Calculated properties

Fe$_{2}$SSe [P4mm] / LDA / DOS near E$_{F}$ (about ±0.2 eV) 0.638 states/eV per atom / mean Fermi velocity ⟨v$_{F}$⟩ 2.742 10⁵ m/s
PbCdSSe [P3m1] / LDA / hole eff. mass (directional harmonic avg.) 0.628 mₑ